Computed values

reaction 1/2 [RhCl3]2(g) + 4 AlI3(g) → RhAl(s) + 3 AlClI2(g) + 3 I2(g) by r²SCAN+rVV10//rev-vdW-DF2 (remark: this method missed its lab check, putting depositions too far uphill) -> reaction energy (electronic) -1.06 eV, ΔG_rxn (200 °C, each gas at 1 bar) -1.89 eV, ΔG_rxn (300 °C, each gas at 1 bar) -2.05 eV, ΔG_rxn (400 °C, each gas at 1 bar) -2.22 eV
the aqueous cleavage of the Si-N bond of Si(NH2)3-NHSiH3 (a cluster model of silicon nitride) by HO2⁻ (keeping its O-O bond), 3 further explicit waters, etchant at 1 mol/L, associative path by ωB97M-V/C-PCM//B3LYP-D4 (remark: this method missed its lab check) -> relative Gibbs energy of the pre-reactive complex (25 °C, separated reactants as zero) 17.3 kJ/mol, Gibbs energy of activation Δ‡G for TS1 measured from the isolated reactants (formation of the Si-O bond, 25 °C) 44.0 kJ/mol, Gibbs free energy of the first intermediate (adduct) relative to the separated reactants at 25 °C 33.0 kJ/mol, TS2 free energy referenced to the free reactants (H-transfer step, T = 25 °C) 65.3 kJ/mol, Gibbs free energy change from the separated reactants to the second intermediate, an adduct, at 25 °C 68.3 kJ/mol, G_rel of the product complex (25 °C, reference: infinitely separated reactants) -0.1 kJ/mol
otherwise Cl-terminated Si(001)-(2×1), reaction SbH3(g) → SbH2* + H* (dissociative adsorption) at the two atoms of one dimer (bare Si and bare Si), calculated in a cell of 2.36 square nanometers by rev-vdW-DF2//r²SCAN+rVV10 (remark: not checked against measurements) -> adsorption energy prior to reaction (negative values indicate binding) -1.06 eV, reaction energy ΔE_r with respect to the isolated reactants -2.62 eV
Ga₂O₃ (amorphous), Ga atom (bonded to 5 O; to 4 O without the defect; 2.57 Å from the defect) at interstitial H (charge -1; as H on metal; nearest metals Ga at 1.6 Å, Ga at 2.5 Å, Ga at 2.6 Å, Ga at 2.8 Å and Ga at 3.7 Å) by HSE06 on r²SCAN geometries (remark: such values missed their lab check; a learned potential made the glass; usually not the lowest form at this charge; includes a lasting rearrangement of the glass) -> ⁷¹Ga quadrupolar coupling constant C_Q 13.0 MHz
rock salt AlN with Yb on 25% of the cation sites, stress-free, one quasi-random Al36Yb12N48 cell by HSE06 on r²SCAN+rVV10 geometries (remark: not checked against measurements; 4f levels left out) -> VBM position with the wurtzite VBM as zero, anion-aligned 0.89 eV, E_CBM − E_CBM(wurtzite), aligned at the anions -0.46 eV
amorphous InGaZnO4, H atom (neighbours Zn at 1.66 Å (which has 3 O), Ga at 1.71 Å (3 O); nearest O at 2.71 and 2.80 Å) at an O vacancy holding one H (charge -1; as H on metal; the missing O was bonded to 1 Ga and 2 Zn; nearest metals Ga at 1.8 Å, Zn at 2.1 Å, In at 2.5 Å, Zn at 3.0 Å and Zn at 3.4 Å) by LAK on r²SCAN geometries (remark: such values missed their lab check, which had only other elements; a learned potential made the glass; metals trap two of the electrons, and in HSE06 such forms are almost never as stable as charge +1; includes a lasting rearrangement of the glass) -> ²H QCC (C_Q) 0.071 MHz, η (EFG) 0.33
dried a-SiO₂ slab with a free OH coverage of 1.4 nm⁻² and strained Si exposed at the surface, N atom (bonded to 3 C; one of 2 alike) of intact adsorbed 1,3-dimethylimidazol-2-ylidene, 0.69 nm⁻² coverage by r²SCAN on r²SCAN+rVV10 geometries (remark: one small patch, and a learned potential made the glass; the surface is metastable, as it has a lower form) -> Bader effective charge of nitrogen in the ground state -1.33 e, N Bader charge (core-hole state, incl. hole charge) -1.21 e, increase in the adsorbate's Bader electron population with the core hole (an overestimate of the charge transfer) 0.14
orthorhombic-phase Hf₀.₅Zr₀.₅O₂ with TiN(111) top and bottom electrodes and 5.6 O atoms added per nm², N atom (bonded to 6 Ti at 2.08 to 2.15 Å; 3.0 Å from the defect's centre; 1.1 Å into the electrode from the electrode's outer plane that the polarization points away from) at an O vacancy (1.3 Å outside the electrode's outer plane that the polarization points away from) in a stack by LAK ΔSCF on r²SCAN geometries (remark: atoms' shifts narrowly missed their lab check; one small model of the interface; the oxide has a head-to-head domain wall) -> ΔE_B(N 1s) relative to the same atom in the defect-free system -0.09 eV
NH₂/CoSi(100), Co/Si-terminated surface, 1.17 nm² of surface per periodic cell by RPBE//rev-vdW-DF2 (remark: not checked against measurements; the surface itself rearranges; at best metastable in rev-vdW-DF2; a forced packing, past saturation) -> average formation energy per adsorbate with respect to NH₃ and H₂ gases, 16.2 adsorbates/nm² 1.03 eV
RuTi in Pm-3m, Cu on Ti's site by DFT (r2SCAN) (remark: not checked against measurements; may not be converged with the cell's size) -> dissolution energy of Cu with elemental bulk Cu and Ti as reference states 2.01 eV
amorphous SiO₂ with one OH group per six Si atoms (Si₃₆O₇₅H₆ model), one Kr atom, lowest-energy site in one cell, centered 3 Å from the nearest atom of the pristine glass, shortest contact Kr–O 3.15 Å by r²SCAN on r²SCAN+rVV10 geometries (remark: not checked against measurements; the glass is a bond-switching model) -> dissolution energy (referenced to the free gas, negative if favorable) 0.04 eV
a single Ir adatom at an A step (with a square microfacet), with Sn in every second site of its edge, of Ir(111) by r²SCAN+rVV10 (remark: the adatom is metastable, as it's lower once it enters or rearranges the surface; the added element's arrangement is assumed) -> energy change on moving from the terrace to the foot of the step -1.495 eV
amorphous oxide with a metal composition of In:Ga:Zn = 1:3:6, In atom (neighbours O at 2.03, 2.05, 2.09 and 2.17 Å; nearest metal Zn at 3.01 Å; 3.83 Å from the defect) at an O vacancy (charge +1; the missing O was bonded to 1 In, 1 Ga and 1 Zn; nearest metals In at 2.1 Å, Ga at 2.2 Å, Zn at 2.4 Å, Zn at 3.2 Å and Ga at 3.2 Å) by HSE06 on r²SCAN geometries (remark: a learned potential made the glass; it may ionize in a larger cell; this form is never the stable one in HSE06) -> s-orbital spin population in the atom's PAW sphere 0.006 electrons, p-projected spin density integrated over the atomic PAW sphere 0.002 electrons, d-projected spin population within the atomic PAW sphere 0.000 electrons
m-HfO₂ (110) slab in vacuum (P21/c, 8 cation layers), with 1 adsorbed H₂O per face in a 38 Å² surface unit cell by r²SCAN on r²SCAN+rVV10 geometries (remark: not checked against measurements; sensitive to the arrangement of H) -> vacuum-level difference ΔE_vac between the two sides (absolute value) 0.00 eV
amorphous oxide with a metal composition of In:Ga:Zn = 4:2:3, O atom (bonded to 1 In and 3 Zn; 2.77 Å from the defect) at an O vacancy (charge +2; the missing O was bonded to 2 In, 1 Ga and 1 Zn; nearest metals Ga at 2.0 Å, In at 2.1 Å, In at 2.5 Å, Zn at 2.6 Å and Zn at 3.2 Å) by DFT (r2SCAN) (remark: such values missed their lab check; a learned potential made the glass) -> C_Q(¹⁷O) -2.91 MHz, η (EFG) 0.88
HfZrO₄ in Cmmm, no. 65, Er_Zr, μ_i = μ_i(pure element) for every species by hybrid DFT (HSE06) (remark: a lower state may be missing; a hybrid suits this metal reservoir poorly; the guest's 4f shell is frozen; not checked against measurements) -> defect formation enthalpy with the Fermi energy at midgap 0.94 eV, most stable charge state with the Fermi level at midgap -1 e, formation energy E_f of the defect with charge +1 for a Fermi level at the top of the valence band 2.95 eV, formation energy E_f of the defect with charge -1 for a Fermi level at the top of the valence band 3.60 eV
1.0×10²¹ cm⁻³ Te-doped SiC (polytype 4H, P63mc, Si-site dopant fraction 2.08%), ordered neutral h-site dopants, 4 C neighbors, undoped-host lattice (r2SCAN), site sym. 3m, w/o SOC by LAK on r²SCAN geometries (remark: not checked against measurements; another form is close in energy, and other methods may prefer it; one dopant per cell can't show mixed charge states) -> host-band free-carrier density normalised to the dopant density 0.00
breaking of the Ge-H bond by aqueous HF₂⁻ in germanium modeled as the cluster Ge(GeH₃)F₂-H, explicit solvation by 3 further H2O, 1 mol dm⁻³ etchant, by an associative mechanism by ωB97M-V/SMD//B3LYP-D4 (remark: this method missed its lab check; no saddle was found, so a constrained structure stands in for it) -> electronic energy change from the separated reactants to the first transition state (forming the Ge-F bond) -23.5 kJ/mol
SiF₂N(CH₃)₂(ads) → N(CH₃)₂(ads) + SiF₂(ads) on IrSi(011) with Si termination, axes b < a < c by r²SCAN+rVV10//rev-vdW-DF2 (remark: the same calculation in rev-vdW-DF2 missed its lab check) -> activation energy from the adsorbed reactant 0.63 eV
hydroxylated m-ZrO₂(1̄11) at a bridging OH coverage of 4.5 nm⁻², surface Zr atom (bonded to 6 O; 1.8 Å below the adsorbate-free surface's top heavy atom) beside reacted XeF2 (split into Xe (with no bond to the surface) and 2 × F (on Zr)), 0.75 nm⁻² coverage by PBEsol ΔSCF on r²SCAN+rVV10 geometries (remark: its lab check passed, but had no case like this; its calibration, in a metal, may not carry over; other products may be lower; less sure for a transition metal in a compound) -> BE(Zr 3d5/2) relative to E_vac of the surface prior to adsorption (single-line experimental calibration) 185.78 eV
pristine TiN (100) facet, Cl atom (bonded to Ti of the surface) of the adsorbed product of the step MoO2Cl2 → MoO2Cl* + Cl*, 0.86 nm⁻² coverage by RPBE ΔSCF on r²SCAN+rVV10 geometries (remark: its lab check passed, but had no case like this; the product may have lower forms) -> Cl 2p3/2 BE (vs. E_F, one-point calibration to experiment) 198.03 eV
atomic Br adsorbed on Mo/N-terminated β-Mo2N(001) by detailed balance with unit sticking on optB88-vdW//rev-vdW-DF2 (remark: the same calculation in rev-vdW-DF2 missed its lab check on binding energies) -> log10 of the rate constant for desorption in s⁻¹ at 200 °C -28.0, log10 of the rate constant for desorption in s⁻¹ at 300 °C -20.7, log10 of the rate constant for desorption in s⁻¹ at 400 °C -15.6
dissociation of TeO₂Cl⁻ into TeO₂⁻ and Cl in the gas phase by ωB97M-V//ωB97X-D3(BJ) (remark: not checked against measurements) -> energy change on dissociation at 0 K 3.41 eV
surface reaction CH₃CC* → CH₂CC* + H* on the Si-terminated MnP-type RhSi(011) surface (axes b < a < c) by RPBE//rev-vdW-DF2 -> activation energy from the adsorbed reactant 1.93 eV